First-principles data

vdW-DF3-opt1 run on TaPtGa in F-43m finished: Poisson's ratio νH in the Hill approximation = 0.333, longitudinal wave velocity of the polycrystalline aggregate = 4.557 km/s, polycrystalline transverse sound velocity = 2.281 km/s, θD from elastic constants = 290.3 K
PBEsol run on TaNbV4 in F-43m finished: Poisson's ratio νH in the Hill approximation = 0.423, longitudinal wave velocity of the polycrystalline aggregate = 5.269 km/s, polycrystalline transverse sound velocity = 1.922 km/s, θD from elastic constants = 265.5 K
HSEsol run on Rb2AuCl in Fm-3m finished: Poisson's ratio νH in the Hill approximation = 0.280, longitudinal wave velocity of the polycrystalline aggregate = 2.316 km/s, polycrystalline transverse sound velocity = 1.280 km/s, θD from elastic constants = 133.4 K
PBEsol run on TiMoGe2 in Imm2 finished: Poisson's ratio νH in the Hill approximation = 0.343, longitudinal wave velocity of the polycrystalline aggregate = 5.515 km/s, polycrystalline transverse sound velocity = 2.698 km/s, θD from elastic constants = 365.4 K